Computed values

solid Ru(C5Me5)(C6H5BN) (C6H5BN has SMILES N#CB1C=CC=C[CH-]1) (molecular crystal, space group P21/c, 4 formula units per primitive cell) was studied in rev-vdW-DF2, where its mean Ru-B bond length equals 2.302 Å, its mean Ru-C bond length equals 2.209 Å, its shortest intermolecular N-H contact equals 2.37 Å, its shortest intermolecular C-H contact equals 2.67 Å and its shortest intermolecular H-H contact equals 2.27 Å.